Calculated properties

compound	symmetry	system	theory	remark	result	experimental value
Ni$_4$Zn$_3$Sn	Pmmn	-	r²SCAN	-	shear modulus 35 GPa; Young's modulus 97 GPa	-
Ba2MgO2Cl2	I4/mmm	-	r²SCAN	-	energy of formation -2.89 eV per atom	-
Sr3Zr2O6	Cmc21	-	r²SCAN	-	net moment 0.00 μB per atom	-
SrCe$_2$O$_4$	I$\bar{4}$2d	-	r²SCAN	the magnetic order is undecided	net moment 0.29 μB per atom	-
Mg$_6$B$_{14}$O$_{26}$(SO$_4$)	F23	-	a learned potential, on slabs that it relaxed and DFT didn't	-	mean surface energy of the equilibrium shape, from slabs that a learned potential relaxed and DFT didn't 1.29 J/m²; share of the equilibrium shape on its main form of face, from slabs that a learned potential relaxed and DFT didn't 81 %; flatness of the equilibrium shape, from slabs that a learned potential relaxed and DFT didn't 1; elongation of the equilibrium shape, from slabs that a learned potential relaxed and DFT didn't 1; sphericity of the equilibrium shape, from slabs that a learned potential relaxed and DFT didn't 0.94	-
Li4Cu2SbAsS8	P1	-	DD-r2SCANH with spin-orbit coupling	-	calculated band gap 2.55 eV	-
Sc$_4$GeAs$_2$Te$_4$	P2/m	-	HSE	-	calculated band gap 0.00 eV	-
beta-NaFeO2-type lithium gallium selenide	-	-	an optimally tuned hybrid with spin-orbit coupling	-	calculated band gap 3.89 eV	band gap 3.65 eV (single crystal, 298 K)
Tl$_4$Sr$_8$PdNb$_{11}$O$_{39}$F	P4	-	r2SCANh	-	volume 14.5 Å³ per atom	-
InGaAs$_2$(120) surface	Pna2$_1$	-	r2SCAN+rVV10	-	ionization potential 5.12 eV	-
GaV$_2$O$_4$ spinel	Fd$\bar{3}$m	-	r²SCAN	-	mean surface energy of the equilibrium shape 1.37 J/m²; flatness of the equilibrium shape 1; elongation of the equilibrium shape 1; formation energy of a 5 nm particle -2.306 eV per atom	-
Ag3Ga2Te5	Imm2	-	r²SCAN	-	net moment 0.00 μB per atom	-
InAl(PO4)2	C2/m	-	r²SCAN	-	electronic permittivity by r2SCAN 2.95	-
vanadium dioxide	Pbca	-	HSE	-	calculated least direct gap 1.72 eV	-
Ag$_2$Nb$_2$VO$_7$F$_3$	P2$_1$	-	r²SCAN	-	density 5.58 g/cm³; cohesive energy 5.42 eV/atom	-
BaSr11Fe8O24	P4mm	-	r2SCAN+U	-	net moment 0.00 μB per atom	-
Sn$_3$O$_2$F$_2$	C2/c	-	r2SCAN+rVV10	-	bulk modulus 28 GPa	-
Rb2HfF6	C2/m	-	r²SCAN	-	density 4.38 g/cm³; cohesive energy 5.13 eV/atom	-
LiNi$_6$I$_{12}$Br	R$\bar{3}$	-	r2SCAN+rVV10	-	volume 28.4 Å³ per atom	-
In$_8$As$_7$P	F$\bar{4}$3m	-	r2SCAN+rVV10	-	density 5.51 g/cm³; energy above competing phases 2 meV/atom; cohesive energy 3.24 eV/atom	-
Sc3V11C12	P-1	-	r²SCAN	-	shear modulus 163 GPa; Young's modulus 385 GPa	-
Ni$_7$Pd$_3$Au$_2$(001) surface	P$\bar{1}$	-	RPBE	on (001), next to Au and Ni	energy of O2's fragments side by side in RPBE -0.10 eV	-
HeLa$_2$Ru$_4$P$_4$	Pm	nonmagnetic calculation	r²SCAN	-	volume 17.8 Å³ per atom	-
CaEu$_2$As$_4$	Fdd2	-	r2SCAN+rVV10	-	energy of formation -1.19 eV per atom	-
Ba2Pd3PtTl2In2	P-4m2	-	r²SCAN	-	energy of formation -0.62 eV per atom	-
BaCa$_7$N$_4$	P2$_1$/m	-	r2SCAN+rVV10	-	bulk modulus 42 GPa	-
barium oxide(0001) surface	P6$_3$/mmc	-	r2SCAN+rVV10	-	surface energy 0.43 J/m²	-
Sc$_9$Pt$_{10}$	P4/m	-	r²SCAN	-	net moment 0.00 μB per atom	-
Mg2HgZnSe4	I-42m	(114) surface	r2SCAN+rVV10	-	surface energy 0.60 J/m²	-
Ta7MoN8	Imm2	-	r²SCAN	-	shear modulus 253 GPa; Young's modulus 616 GPa	-
K2Pt2Zn3C6	P-3m1	-	r2SCAN+rVV10	-	energy of formation -0.14 eV per atom	-
LiAlCr$_2$V$_2$O$_8$	Imm2	-	r2SCAN+U	-	calculated band gap 1.13 eV	-